| crystal | symmetry | method | electronic density of states near the Fermi level (within about 0.2 eV) [states/eV per atom] | shear modulus (VRH average) [GPa] | isotropic Young's modulus in the Voigt–Reuss–Hill (VRH) scheme [GPa] | single-crystal elastic constant C11 [GPa] | single-crystal elastic constant C12 [GPa] | single-crystal elastic constant C13 [GPa] |
|---|---|---|---|---|---|---|---|---|
| Al2 Cu1 Ni1 | P4/mmm | PBEsol | 0.231 | 69.68 | 181.3 | 196.7 | 130.5 | 130.5 |